{"compound": "reaction Rh(C2H4)2(acac)* → Rh(CH3C(O)CHC(CH2)O)(C2H4)2* + H* on Rh(211) precovered with 4.5 Si per nm²", "system": "1.78 nm² cell, acac: acetylacetonate", "method": "harmonic transition-state theory on rev-vdW-DF2", "remark": "this method missed its lab check on clean surfaces' barriers; may be too fast, as any rise to the separated fragments isn't counted", "log10 of the rate constant of the forward reaction in s⁻¹ at 200 °C": 8.1, "log10 of the rate constant of the forward reaction in s⁻¹ at 300 °C": 9.0, "log10 of the rate constant of the forward reaction in s⁻¹ at 400 °C": 9.6, "log10 of the reaction probability per incident gas molecule at 300 °C": 0.0}
{"compound": "low-cristobalite SiO2 (101) facet carrying trimethylsilyloxy groups at 2.4/nm² and OH at 2.4/nm²", "system": "C atom (in a molecule with no bond to the surface; bonded to H, O and C) of intact adsorbed butanal, adsorption density 0.61 nm⁻²", "method": "HSE06 ΔSCF on r²SCAN+rVV10 geometries", "remark": "its lab check passed, but had no case like this; one of several forms of this termination; at best metastable, as a reacted form is lower; less sure, as electrons probably drifted into a level that the hole pulls down", "C 1s binding energy (referenced to the vacuum level of the adsorbate-free surface, calibrated to one measured line) [eV]": 292.97}
{"compound": "the reaction SiFI* → SiF* + I* on Si-terminated ZrSi2(021) (axes c < a < b)", "method": "harmonic transition-state theory on r²SCAN+rVV10//rev-vdW-DF2", "remark": "the same calculation in rev-vdW-DF2 missed its lab check on barriers", "log10 of the rate constant of the forward reaction in s⁻¹ at 200 °C": 9.5, "log10 of the rate constant of the forward reaction in s⁻¹ at 300 °C": 10.0, "log10 of the rate constant of the forward reaction in s⁻¹ at 400 °C": 10.4, "log10 of the reverse rate constant in s⁻¹ at 300 °C, per site at unit coverages": 1.3}
{"compound": "hydroxylated α-Al2O3(0001) slab carrying 15.3 bridging OH groups per square nanometer of surface", "system": "C atom (in C4H13AlNO; bonded to 3 H and N; one of 2 alike) of the adsorbed product of the step O-AlH2(NEtMe2)* + H2O → O-AlH(OH)(NEtMe2)* + H2 (earlier: AlH3(NEtMe2) binds at O-H and loses H as H2), adsorption density 0.73 nm⁻²", "method": "PBEsol ΔSCF on r²SCAN+rVV10 geometries", "remark": "its lab check passed, but had no case like this; the product may have lower forms", "C 1s binding energy (referenced to the vacuum level of the adsorbate-free surface, calibrated to one measured line) [eV]": 289.76}
{"compound": "H:Si(100)-2×1 with both atoms of every dimer singly terminated", "system": "reaction Si-H* + GeBr4 → Si-GeBr3* + HBr (ligand exchange on a hydrogen-ended surface), simulation box cross-sectional area: 1.18 nm2", "method": "transition-state theory on HSE06-D3(BJ)//r²SCAN+rVV10 with a ωB97M-V cluster correction", "remark": "not checked against measurements", "log10 of the rate constant (s⁻¹) for reaction from the adsorbed state at 300 °C": -1.3, "log10 of the rate constant (s⁻¹) for reaction from the adsorbed state at 400 °C": 0.9}
{"compound": "Cl diffusion along the coherent interface of Ir(111) with Ru(0001)", "system": "1:1 surface unit cells, twist angle 0°, in-plane strain in Ru of 0.5% and 0.5%", "method": "r2SCAN", "remark": "this method missed its lab check; an idealized interface; the defect probably lies lower away from the interface", "barrier to chlorine migration by an interstitial or interstitialcy mechanism along [-101] [eV]": 1.11, "barrier to chlorine migration by an interstitial or interstitialcy mechanism along [1-21] [eV]": 1.11}
{"compound": "CH3N(CH3)CH2C(CH3)O on Al-terminated NiAl(100)", "method": "r²SCAN+rVV10//rev-vdW-DF2", "remark": "the same calculation in rev-vdW-DF2 missed its lab check on binding energies", "adsorption free energy in the harmonic approximation at 200 °C and 10 Pa [eV]": -2.01, "adsorption free energy in the harmonic approximation at 300 °C and 10 Pa [eV]": -1.68, "adsorption free energy in the harmonic approximation at 400 °C and 10 Pa [eV]": -1.35}
{"compound": "Si(001)-2×1 surface terminated by a top layer of Ge, otherwise free of adsorbates", "system": "reaction SbH* → Sb* + H* (decomposition of an adsorbed fragment; the group's H moves to a surface Ge atom that is bonded to its site) bridging neighbouring atoms of two dimers in one row (Ge and Ge), simulation box cross-sectional area: 2.36 nm2", "method": "r²SCAN+rVV10", "outward dipole moment of the cell at the transition state relative to the unreacted surface [e Å]": 0.02, "Hirshfeld charge on the reacting Ge atom in the transition state [e]": 0.07, "Hirshfeld charge on the reacting Sb atom in the transition state [e]": 0.18, "Hirshfeld charge on the reacting H atom in the transition state [e]": -0.07}
{"compound": "wurtzite AlN", "space_group": "P63mc", "system": "S on N's site next to Zr on Al's site, charge +1, spin 1/2, about Cs symmetry, nucleus: Al with 3 N at 1.85 to 1.86 Å and 1 S at 2.20 Å, 3.83 Å from the atom with the most spin", "method": "HSE06", "²⁷Al nuclear quadrupole coupling constant (NQCC) [MHz]": 11.6, "EFG asymmetry parameter η": 0.23, "net spin within the atom's Voronoi cell [electrons]": 0.017, "site-projected net spin of s character (PAW sphere) [electrons]": 0.003, "p-projected spin magnetization within the atom's PAW sphere [electrons]": 0.007, "d-projected spin magnetization within the atom's PAW sphere [electrons]": 0.001}
{"compound": "titanium carbide (TiC)", "space_group": "Fm-3m", "system": "He trapped at a vacancy of Ti, He coordinated by 5 Ti and 14 C, host C displaced from the lattice sites", "method": "r2SCAN", "remark": "rough, from a coarse k-mesh", "relaxation volume [Å³]": 1.4}
{"compound": "diffusion of the Si self-interstitial along the coincidence interface of Si-terminated CoSi2(111) with N-terminated wurtzite AlN(000-1)", "system": "9:13 surface unit cells, twist angle 13.9°, in-plane strain in AlN of 0.7% and 0.7%", "method": "RPBE", "remark": "the same calculation in r2SCAN missed its lab check; an idealized interface; the defect's lowest form includes an antisite, and might come apart", "energy change on moving the defect from bulk CoSi2 to the boundary (negative if energetically favourable) [eV]": -1.66}
{"compound": "V_O near the a-ZrO2/a-Al2O3 interface", "system": "0.1 Å into the amorphous Al2O3 from interface 1, total charge +2, reaction: H in the O vacancy + H on a nearby anion → the vacancy + H2", "method": "HISS", "remark": "one path at one site in one model; the vacancy has moved by the end; may include a change elsewhere in the stack; not checked against measurements", "reverse activation energy [eV]": 1.11, "total-energy change from initial to final state [eV]": -0.69}
{"compound": "wurtzite GaN", "system": "pair made of Be replacing Ga and Si replacing Ga, charge 0, Cs symmetry, local vibrational mode: the 3rd highest of 9, mainly a stretch of N-Si", "method": "PBEsol at r²SCAN's lattice", "remark": "may lie within the host's longitudinal optical band", "harmonic vibrational wavenumber [1/cm]": 744}
{"compound": "α-NbO2", "system": "interstitial Na", "method": "r2SCAN", "nearest-neighbour distance d_NN of Na (neighbour: O), charge +1 [Å]": 2.03}
{"compound": "bare monoclinic-phase ZrO2 (-111) substrate", "system": "adsorbed product of the step Hf(NMe2)3* → Hf(NMe2)2* + NMe2* (earlier: Hf(NMe2)4 dissociates at its bond to NMe2), adsorption density 0.75 nm⁻²", "method": "r²SCAN on r²SCAN+rVV10 geometries", "remark": "the product may have lower forms", "adsorbate-induced vacuum level shift relative to the adsorbate-free surface [eV]": -0.98}
{"compound": "Si2H6* dissociation to 2 SiH3* on Mo(110) pre-covered with 7.1 F atoms/nm²", "system": "slab area 1.12 × 10⁻¹⁴ cm² per cell", "method": "optB88-vdW//rev-vdW-DF2", "remark": "the same calculation in rev-vdW-DF2 missed its lab check on clean surfaces' barriers; the layer rearranges into a higher form than its reference, and a lower one may exist; no saddle, and the path may rise further", "maximum energy along the proposed reaction path, relative to the gas-phase reactant [eV]": -2.85}
{"compound": "AuAl2 intermetallic", "space_group": "Fm-3m", "system": "free-standing 1.1 nm thick (100) film, 7 atomic layers, symmetric Al termination", "method": "r2SCAN", "geometry-optimised interlayer separation (layers 1 and 2 from the top) [Å]": 1.472, "geometry-optimised interlayer separation (layers 2 and 3 from the top) [Å]": 1.489, "geometry-optimised interlayer separation (layers 3 and 4 from the top) [Å]": 1.530}
{"compound": "conversion of Ru(CH3CH(CH2)CH3)F4 + H to RuF4 + CH3CH(CH3)CH3 (all species adsorbed) on the Al/Ru termination of RuAl(110)", "method": "r²SCAN+rVV10//rev-vdW-DF2", "remark": "the same calculation in rev-vdW-DF2 missed its lab check; a much lower path may exist; the slab's lower magnetic state isn't used", "activation energy relative to the separately adsorbed reactants [eV]": 1.52}
{"compound": "MoCl4 adsorbed on the Si-terminated Mo3Si(110) surface pre-covered by 7.4 Cl nm⁻²", "system": "slab area 1.35 × 10⁻¹⁴ cm² per cell", "method": "rev-vdW-DF2", "remark": "the layer rearranges into a higher form than its reference, and a lower one may exist", "shortest Mo–Si bond length between adsorbate and surface [Å]": 2.54, "shortest Mo(adsorbate)–Mo(surface) bond length [Å]": 2.79, "shortest Cl–Mo bond length between adsorbate and surface [Å]": 2.40, "shortest Cl–Si bond length between adsorbate and surface [Å]": 2.30, "max. Mo-Cl bond length (adsorbate) [Å]": 2.63}
{"compound": "Mg single adatom on wurtzite-structure ZnO (10-10), no adsorbates", "system": "not reacted with the substrate", "method": "HSE06+D3(BJ)//r²SCAN+rVV10", "remark": "the same calculation in r2SCAN+rVV10 missed its lab check; rests on an intact structure that is metastable against reacting with the surface", "energy gain on adsorption of an isolated atom, E(slab) + E(free atom) − E(adatom/slab) [eV]": 1.77}
{"compound": "a regular Hf atom (as a self-trapping site) near the interface of La-doped HfO2/SiO2 on Si(001)", "system": "0.7 Å into the amorphous HfO2 from interface 2, the first interface of SiO2 with HfO2, at a site bonded to 5 O", "method": "TASK", "remark": "one site in one model; shallow levels aren't counted", "stable charge q for E_V ≤ E_F ≤ E_C of Si [e]": 0.00}
{"compound": "C diffusion along the coincidence interface of Ir(111) with Si-terminated 3C-SiC(111)", "system": "matched at 4:3 surface cells, rotated by 30°, SiC strained by 1.9% and 1.9%", "method": "r2SCAN", "remark": "this method missed its lab check; an idealized interface", "energy of substitutional C relative to the lowest-energy C configuration there [eV]": 0.95, "energy of interstitial C above the most favourable C configuration there [eV]": 0.00}
{"compound": "the gas-phase protolysis In(CH3)2F + HF → In(CH3)F2 + CH4", "method": "transition-state theory with Eckart tunneling on ωB97M-V//ωB97X-D3(BJ)", "remark": "this method missed its lab check on rates", "log₁₀ reaction probability per collision (100 °C, high-pressure limit)": -7.8, "log₁₀ reaction probability per collision (200 °C, high-pressure limit)": -7.0, "log₁₀ reaction probability per collision (300 °C, high-pressure limit)": -6.4, "log₁₀ reaction probability per collision (400 °C, high-pressure limit)": -6.0}
{"compound": "reaction NiCp(NO)* → Ni(Cp)* + NO* on Si-terminated NiSi2(111) precovered with 5.2 I per nm²", "system": "slab area 1.15 × 10⁻¹⁴ cm² per cell", "method": "RPBE//rev-vdW-DF2", "TS energy vs. gas-phase reactant [eV]": 1.77}